Simulation summary

titanium chloride (TiCl3), two-dimensional structure, on the lattice of AlCl3 / DFT (PBE) / total magnetic moment per atom 0.25 μ_B/atom